Calculated properties

Formula, Method, Work of separation (WoS) [J/m²], Shortest interatomic distance across the interface [Å], Interface dipole potential [eV]
cubic CaO(100)/scheelite HfGeO₄(001) junction, r²SCAN+rVV10, 1.16, 2.31, -2.49